Calculated properties

Task: estimate the HSEsol result for RbSbS3 (P21).
Answer: calculated VBM–CBM gap 2.49 eV

Task: estimate the r2SCAN meta-GGA result for CuMn(BO3)2 (P-1).
Answer: average volume per atom 8.7 Å^3/atom